DFT results

Formula & Symmetry & System & Functional & Remark & Result \\
\hline
scheelite strontium tungstate & I4$_1$/a, No. 88 & +3% shear strain between [001] and [100] & r2SCAN & - & average nearest-neighbor distance 1.921 Å; minimum distance from Sr to its nearest neighbors 2.547 Å; maximum distance from Sr to its first-shell neighbors 2.647 Å \\
Ba$_2$PtNiO$_6$ & R$\bar{3}$, No. 148 & on the lattice of Sr2PtNiO6 & PBEsol & - & average nearest-neighbor distance 2.066 Å; average Ba-site bond length (9 nearest neighbors) 2.683 Å \\
NiBiF$_5$ & C2/c, No. 15 & spins 90° spiral & PBEsol & - & average nearest-neighbor distance 2.015 Å \\
NiAs-type scandium monotelluride & - & +2.25% shear strain between [1-100] and [11-20] & r2SCAN & - & average nearest-neighbor distance 2.946 Å; minimum distance from Sc to its nearest neighbors 2.946 Å; maximum distance from Sc to its first-shell neighbors 2.961 Å \\
cobalt distannide (CoSn$_2$) & I4/mcm, No. 140 & +1.6% biaxial strain in the (100) plane, other dimensions held & r2SCAN & - & average nearest-neighbor distance 2.730 Å; minimum distance from Co to its nearest neighbors 2.730 Å; maximum distance from Co to its first-shell neighbors 2.759 Å \\
Mg$_2$Hg$_2$Se$_3$Te & Cm, No. 8 & on the lattice of Cd2Hg2Se3Te & PBEsol & - & average nearest-neighbor distance 2.658 Å; average Mg-site bond length (4 nearest neighbors) 2.641 Å \\
Al$_2$GaSe$_3$ & C2/m, No. 12 & on the lattice of Al2GaS3 & HSE06+D3 & - & average nearest-neighbor distance 2.401 Å; average Se-site bond length (3 nearest neighbors) 2.414 Å \\
Ta$_5$AlC$_2$ & P$\bar{6}$m2, No. 187 & on the lattice of Hf5AlC2 & r2SCAN & - & average nearest-neighbor distance 2.469 Å; average distance from the Ta site to the atoms in its nearest-neighbour shell 2.743 Å \\
Ga$_5$Al$_2$As$_5$Sb$_2$ & R3m, No. 160 & +4.5% uniaxial strain along [0001], other dimensions held & r2SCAN & - & average nearest-neighbor distance 2.534 Å; minimum distance from Sb to its nearest neighbors 2.603 Å; maximum distance from Sb to its first-shell neighbors 2.745 Å \\
Zr8Pt4Zn3Hg & Immm & +3% biaxial strain in the (001) plane, other dimensions held & r2SCAN & - & average nearest-neighbor distance 2.875 Å; minimum distance from Pt to its nearest neighbors 2.792 Å; maximum distance from Pt to its first-shell neighbors 3.291 Å \\
rhombohedral lanthanum aluminate & R$\bar{3}$c, No. 167 & +2.4% shear strain between [1-100] and [11-20] & HSE06 & - & average nearest-neighbor distance 2.013 Å; minimum distance from La to its nearest neighbors 2.472 Å; maximum distance from La to its first-shell neighbors 2.942 Å \\
Sc$_6$S$_2$OSe$_6$ & Imm2, No. 44 & -3.6% biaxial strain in the (001) plane, other dimensions held & HSE06 & - & average nearest-neighbor distance 2.343 Å; minimum distance from Sc to its nearest neighbors 1.856 Å; maximum distance from Sc to its first-shell neighbors 2.585 Å \\
zirconium germanate (ZrGeO$_4$) & R$\bar{3}$m, No. 166 & on the lattice of ZrHfO4 & r2SCAN & - & average nearest-neighbor distance 2.148 Å; average Ge-site bond length (8 nearest neighbors) 2.153 Å \\
Ga$_2$BiSbO$_8$ & Immm, No. 71 & on the lattice of In2BiSbO8 & r2SCAN & - & average nearest-neighbor distance 2.064 Å; average Ga-site bond length (6 nearest neighbors) 2.095 Å \\
wurtzite InN & P63mc & +2.25% biaxial strain in the (0001) plane, other dimensions held & r2SCAN & - & average nearest-neighbor distance 2.198 Å; minimum distance from In to its nearest neighbors 2.198 Å; maximum distance from In to its first-shell neighbors 2.200 Å \\
NdPt$_2$SiGe & I4mm, No. 107 & +1.2% shear strain between [001] and [100] & PBEsol & - & average nearest-neighbor distance 2.575 Å; minimum distance from Si to its nearest neighbors 2.424 Å; maximum distance from Si to its first-shell neighbors 2.427 Å \\
PbRuO$_3$ & P6$_3$/mmc, No. 194 & on the lattice of BaRuO3 & r2SCAN & - & average nearest-neighbor distance 2.128 Å; average Pb-site bond length (12 nearest neighbors) 2.878 Å \\
YAlGeO$_5$ & Pbam, No. 55 & +3.38% shear strain between [100] and [001] & r2SCAN & - & average nearest-neighbor distance 1.886 Å; minimum distance from Ge to its nearest neighbors 1.758 Å; maximum distance from Ge to its first-shell neighbors 1.916 Å \\
In$_3$Al$_4$As$_4$Bi$_3$ & R3m, No. 160 & on the lattice of In3Al4As4Sb3 & r2SCAN & - & average nearest-neighbor distance 2.565 Å; average Bi-site bond length (4 nearest neighbors) 2.728 Å \\
V$_3$NbRu$_2$ & P4/mmm, No. 123 & on the lattice of V3NbFe2 & PBEsol & - & average nearest-neighbor distance 2.543 Å; average Ru-site bond length (14 nearest neighbors) 2.710 Å \\
Cu3As2O8 & P-1 & -2.25% uniaxial strain along [100], other dimensions held & HSE06 & not the ground state & average nearest-neighbor distance 1.733 Å; minimum distance from As to its nearest neighbors 1.653 Å; maximum distance from As to its first-shell neighbors 1.712 Å \\
tantalum diselenide (TaSe$_2$) & P$\bar{6}$m2, No. 187 & +1.8% shear strain between [1-100] and [0001] & r²SCAN+D3(BJ) & - & average nearest-neighbor distance 2.591 Å; minimum distance from Se to its nearest neighbors 2.589 Å; maximum distance from Se to its first-shell neighbors 2.597 Å \\
SbBSe & R$\bar{3}$m, No. 166 & +4.5% biaxial strain in the (0001) plane, other dimensions held & r²SCAN+rVV10 & - & average nearest-neighbor distance 2.527 Å; minimum distance from Se to its nearest neighbors 2.739 Å; maximum distance from Se to its first-shell neighbors 2.739 Å \\
Hf$_2$VC$_2$N & Imm2, No. 44 & on the lattice of Hf2NbC2N & r2SCAN & - & average nearest-neighbor distance 2.225 Å; average V-site bond length (6 nearest neighbors) 2.264 Å \\
PdNiGe2 & P21/m & -3.6% uniaxial strain along [001], other dimensions held & r2SCAN & - & average nearest-neighbor distance 2.372 Å; minimum distance from Pd to its nearest neighbors 2.483 Å; maximum distance from Pd to its first-shell neighbors 2.876 Å \\
Co$_2$IrNi$_3$Ga$_2$ & P$\bar{4}$m2, No. 115 & +1.5% biaxial strain in the (001) plane, other dimensions held & r2SCAN & - & average nearest-neighbor distance 2.532 Å; minimum distance from Co to its nearest neighbors 2.533 Å; maximum distance from Co to its first-shell neighbors 2.643 Å \\
YbPt$_5$ & P6/mmm, No. 191 & +2.4% uniaxial strain along [0001], other dimensions held & r2SCAN & - & average nearest-neighbor distance 2.749 Å; minimum distance from Pt to its nearest neighbors 2.659 Å; maximum distance from Pt to its first-shell neighbors 2.722 Å \\
PbGe$_2$Si$_5$ & Pmm2, No. 25 & +2.4% uniaxial strain along [001], other dimensions held & r2SCAN & - & average nearest-neighbor distance 2.447 Å; maximum distance from Pb to its first-shell neighbors 2.631 Å \\
Zn3N2 & I4/mmm & on the lattice of Mn3N2 & PBEsol & - & average nearest-neighbor distance 1.881 Å; average distance from the Zn site to the atoms in its nearest-neighbour shell 1.981 Å \\
AlB2-type chromium diboride & - & +3% biaxial strain in the (0001) plane, other dimensions held & PBEsol & - & average nearest-neighbor distance 1.935 Å; minimum distance from B to its nearest neighbors 1.758 Å; maximum distance from B to its first-shell neighbors 1.758 Å \\
Pb$_2$Se$_3$ & R$\bar{3}$c, No. 167 & +1% biaxial strain in the (0001) plane, other dimensions held & r²SCAN+rVV10 & - & average nearest-neighbor distance 2.893 Å; minimum distance from Se to its nearest neighbors 2.893 Å; maximum distance from Se to its first-shell neighbors 2.989 Å \\
V3S2Te4 & P3m1 & on the lattice of Nb3S2Te4 & rev-vdW-DF2 & - & average nearest-neighbor distance 2.620 Å; average V-site bond length (6 nearest neighbors) 2.621 Å \\